Task: estimate the DFT-r2SCAN result for Y2PBr3 in P4/mmm (remark: doubtful).
Answer: density of states N(E) averaged over approximately E$_{F}$ ± 0.4 eV 0.217 states/eV per atom

Task: estimate the AM05 result for B$_{2}$NAs in No. 156.
Answer: density of states N(E) averaged over approximately E$_{F}$ ± 0.4 eV 0.063 states/eV per atom

Task: estimate the rVV10 result for NiGaS2Br2 in Pmm2.
Answer: density of states N(E) averaged over approximately E$_{F}$ ± 0.4 eV 0.431 states/eV per atom and maximum spin magnetic moment on a single atom 0.000 Bohr magnetons

Q: What does DFT-PBE give for BaMg$_{4}$La in No. 216?
A: The density of states N(E) averaged over approximately E$_{F}$ ± 0.4 eV is 0.917 states/eV per atom.

Task: estimate the r2SCAN+SOC result for the point defect S$_{N}$ (site 3 of 6) in HfZr$_{4}$TiN$_{6}$ in No. 8 (site fraction 1/18).
Answer: density of states N(E) averaged over approximately E$_{F}$ ± 0.4 eV 0.303 states/eV per atom

Task: estimate the DFT-PBE result for Zr substituting for Ta in Hf2TaWC3 in R3m (1 in 4).
Answer: density of states N(E) averaged over approximately E$_{F}$ ± 0.4 eV 0.445 states/eV per atom

Task: estimate the DFT-PBEsol result for Nb$_{3}$Co$_{5}$Ni$_{3}$ in No. 8.
Answer: density of states N(E) averaged over approximately E$_{F}$ ± 0.4 eV 1.181 states/eV per atom, spin polarisation in the vicinity of the Fermi level -29.27 % and maximum spin magnetic moment on a single atom 0.640 Bohr magnetons

Task: estimate the DFT (LDA) result for the point defect Sn$_{Se}^{0}$ (next to 3 Nb) in NbSnS$_{2}$Se$_{2}$ in No. 156 (24-atom supercell).
Answer: density of states N(E) averaged over approximately E$_{F}$ ± 0.4 eV 0.415 states/eV per atom